Computed values

LAK on r2SCAN geometries predicts that a Ga atom (bonded to 4 O; to 5 O without the defect; 2.14 Å from the defect) at an O vacancy with two H 3.9 and 4.1 Å away (charge 0; as two H on metals; the missing O was bonded to 3 Ga; the metals nearest to the vacant site are Ga at 2.1 Å, Ga at 2.1 Å, Ga at 2.8 Å, Ga at 2.9 Å and Ga at 2.9 Å) in amorphous In-Ga oxide (In:Ga = 1:5) (remark: such values missed their lab check; a learned potential made the glass; includes a lasting rearrangement of the glass) has a quadrupole coupling C_Q of ⁷¹Ga of -20.3 MHz.

r2SCAN predicts that a Ga atom (with a share of the trapped electrons; neighbours O at 1.87, 1.89 and 1.89 Å; nearest metal Ga at 2.41 Å; 3.21 Å from the defect) at interstitial H (charge -1; as a hydroxyl; nearest metals Ga at 2.4 Å, Ga at 2.6 Å, Ga at 2.6 Å, Ga at 2.7 Å and Ga at 2.8 Å) in glassy Ga2O3 (remark: such values missed their lab check; a learned potential made the glass; metals trap two of the electrons; includes a lasting rearrangement of the glass) has a quadrupole coupling C_Q of ⁷¹Ga of -22.4 MHz and a field-gradient asymmetry η of 0.55.

LAK on r2SCAN geometries gives a Ga atom (bonded to 4 O; 3.77 Å from the defect) at an O vacancy (charge +2; the missing O was bonded to 2 Ga and 1 Zn; nearest metals Zn at 1.9 Å, Ga at 2.5 Å, Ga at 2.8 Å, Ga at 2.8 Å and Ga at 3.2 Å) in a-Ga-Zn-O (cation ratio Ga:Zn = 2:1) (remark: such values missed their lab check; a learned potential made the glass) a quadrupole coupling C_Q of ⁷¹Ga of 11.2 MHz.

r2SCAN predicts that a Ga atom (bonded to 5 O at 1.86 to 2.00 Å) in amorphous Ga-Zn oxide (Ga:Zn = 5:1) (defect-free, quenched sample 3) (remark: such values missed their lab check; a learned potential made the glass) has a quadrupole coupling C_Q of ⁷¹Ga of 21.3 MHz and a field-gradient asymmetry η of 0.81.

r2SCAN gives a Ga atom (bonded to 5 O at 1.86 to 2.09 Å) in a-In-Ga-O (cation ratio In:Ga = 1:2) (defect-free, melt-quenched sample 4) (remark: such values missed their lab check; a learned potential made the glass) a quadrupole coupling C_Q of ⁷¹Ga of 14.6 MHz and a field-gradient asymmetry η of 0.74.